Computed values

We ran DFT-PBEsol on Ca3SnTe4 (calcium tin telluride) [I-42m] and found that its directionally averaged hole effective mass (harmonic mean) is 0.983 m_e.

We ran optB88-vdW on pyrochlore Hf2Lu2O7 (remark: doubtful) and found that its directionally averaged hole effective mass (harmonic mean) is 1.204 m_e.